When interstitial Ag in GaAl3P4 (P-43m) (an ordered alloy) is calculated with DFT-r2SCAN, the Bader charge on Ag for defect charge state q = +1 is -0.03 e and the Bader charge on Ag for defect charge state q = -1 is 0.06 e.